Calculated properties

According to strained cells' stresses (r²SCAN+rVV10), LuAgCd$_{2}$Te$_{4}$ [I-42m, tetragonal] (temperature: 300, bands: hse06, carriers: electrons, doping: 19) has a P-wave modulus (AMSET input) of 55 GPa. At the DFT-r2SCAN level, Li$_{2}$B [Cmcm, orthorhombic] shows a magnetic moment of 0.00 Bohr magnetons per atom. At the DFT-r2SCAN level, LiCaN [Pnma, orthorhombic] shows an electron band mass of 0.33 m₀. At the anisotropic Eliashberg theory in PBEsol level, CrB-type NbB shows a T$_{c}$ obtained by solving the anisotropic Eliashberg equations of 0.0 K. In the lab, it shows a superconducting temperature of 8.25 K (B_f, low-temperature modification). At the r²SCAN+rVV10 level, LiBa$_{2}$Sb$_{3}$ [I4mm, tetragonal] shows a spectral width of the transparent region above the lowest plasmon frequency of 0.00 eV, a hyperbolic bandwidth of 1.71 eV, a chroma of 23, a lightness index L* of 61, an a* (CIE 1976 L*a*b*) of 23 and a b* of -1. At the DFT-r2SCAN level, CsZnInF$_{6}$ [Imma, orthorhombic] shows a magnetic moment of 0.00 Bohr magnetons per atom. At the r²SCAN+rVV10 level, NbPb$_{4}$Se$_{2}$ [P3m1, trigonal] (wavelength: 633, thickness: 10) shows a minimum plasma frequency over polarization directions of 1.17 eV, a reflectance at 633 nm of 60 %, a −ε$_{1}$/ε$_{2}$ at 633 nm of 0.23, a lightness index L* of 81, an a* (CIE 1976 L*a*b*) of 1 and a b* of -1. At the PBEsol, at 300 K with vibrations level, Zn$_{2}$Al [Cmmm, orthorhombic] shows an atomic volume at 300 K with phonon contributions (PBEsol) of 15.29 A^3/atom. At the DFT-PBEsol level, LiBaAuSb2 [P4/nmm] shows a bulk resistivity at room temperature of 39.8 μΩ cm. At the DD-r²SCANH with spin-orbit coupling level, Cs$_{2}$CaF$_{4}$ [I4/mmm, tetragonal] shows an excess of the smallest direct bandgap over the fundamental bandgap at the DD-r2SCANH level of 0.14 eV. At the DFT-HSE06 level, NaI$_{3}$Br$_{3}$ [P1, triclinic] shows a calculated electronic band gap of 1.93 eV. At the r²SCAN+rVV10 level, Na$_{2}$AgBi [P4/mmm, tetragonal] shows a formation energy from the elements of -0.12 eV/atom.